Calculated properties

Within RPBE ΔSCF on r2SCAN+rVV10 geometries, a surface Co atom (bonded to 9 Co, and to 2 F of the adsorbate; 0.2 Å above the adsorbate-free surface's top heavy atom; one of 2 alike) beside the adsorbed product of the step MoF6 → MoF5* + F* on clean (0001) surface of cobalt (1.19 nm⁻² coverage) (remark: its lab check passed, but had no case like this; the product may have lower forms; about the mean of a spin-split line) is found to have a cobalt 2p3/2 core-electron binding energy shift (ΔCEBE) from the same level in the substrate of -0.25 eV.